Computed values

With HSE06 hybrid DFT, we obtain for VI2Br [C2/m] a calculated band gap of 1.40 eV. Calculations on Ti4FeRh [P4/mmm] with r2SCAN meta-GGA yield a calculated band gap of 0.00 eV. Calculations on Cu2CdMnS4 [I-42m] with r2SCAN meta-GGA yield a calculated band gap of 0.00 eV. With r2SCAN meta-GGA, we obtain for Mn2HfSe4 [P4_122] a calculated band gap of 0.45 eV. With HSE06 hybrid DFT, we obtain for UHSeI [R3m] a calculated band gap of 2.09 eV. Calculations on Al3BC3 [P63cm] with HSE06 hybrid DFT yield a calculated band gap of 2.58 eV. With HSE06 hybrid DFT, we obtain for Ba3CaFe2O9 [P6_3/mmc] a calculated band gap of 2.73 eV. With HSE06 hybrid DFT, we obtain for Y8Te4Se3S [R-3m] a calculated band gap of 0.00 eV. Calculations on RbCuZnSe2 [Cmme] with r2SCAN+rVV10 yield a calculated band gap of 2.18 eV. With r2SCAN+rVV10, we obtain for BaMgZn2Br8 [P-3] a calculated band gap of 4.25 eV. Calculations on lead chlorobromide [Pnma] with HSE06 hybrid DFT yield a calculated band gap of 4.35 eV. Calculations on RbPuVS4 [P21/m] with HSE06 hybrid DFT yield a calculated band gap of 1.53 eV. With HSE06 hybrid DFT, we obtain for FeIn2PuO8 [Cmmm] a calculated band gap of 2.02 eV. Calculations on C9H3FMn2O6 [C2/c] with HSE06 hybrid DFT yield a calculated band gap of 3.71 eV. Calculations on Ba2LaGaTe5 [Cmc2_1] with HSE06 hybrid DFT yield a calculated band gap of 1.02 eV. With HSE06 hybrid DFT, we obtain for NaLiMgO2 [P3m1] a calculated band gap of 4.64 eV. Calculations on Li2GeSiSe4 [Pmn21] with HSE06 hybrid DFT yield a calculated band gap of 1.98 eV. With HSE06 hybrid DFT, we obtain for TmInSnCl6 [P312] (remark: 4f levels left out) a calculated band gap of 4.06 eV. Calculations on TaO(PO4) [Pnma] with HSE06 hybrid DFT yield a calculated band gap of 4.60 eV. Experiment gives MgSiO3 (enstatite, Pbca) a band gap of 8.8 eV (300 K, normal-incidence specular reflectance). With HSE06 hybrid DFT, we obtain for CaIrO3-type magnesium metasilicate a calculated band gap of 7.03 eV. With HSE06 hybrid DFT, we obtain for TlMgVBr6 [C2] a calculated band gap of 2.05 eV. Calculations on Al5O8 [P63mc] with HSE06 hybrid DFT yield a calculated band gap of 0.00 eV. Calculations on AgGeH2F8 [P-1] with HSE06 hybrid DFT yield a calculated band gap of 3.09 eV. Calculations on Hf6FeAs2 [P-62m] with r2SCAN meta-GGA yield a calculated band gap of 0.00 eV.